Formula & Case & Functional & Remark & Activation energy for molecular desorption from the Arrhenius equation at 250 °C [eV] & log₁₀ of the Arrhenius prefactor for desorption of the intact molecule, in s⁻¹, at 250 °C & log10 of the molecular desorption rate constant in s⁻¹ at 150 °C & log10 of the molecular desorption rate constant in s⁻¹ at 250 °C & log10 of the molecular desorption rate constant in s⁻¹ at 350 °C & log10 of the molecular desorption rate constant in s⁻¹ at 450 °C \\
\hline
methylated amorphous SiO2 (a model of SiOCH), with 2.8 Si-CH3 and 1.4 OH per nm² & (dimethylamino)trimethylsilane adsorbed, 1.45 nm² cell & transition-state theory on r2SCAN+rVV10 & not checked against measurements; one patch of a glass that a learned potential made; the slab may have a lower form & 0.74 & 18.2 & 9.3 & 11.0 & 12.2 & 13.0 \\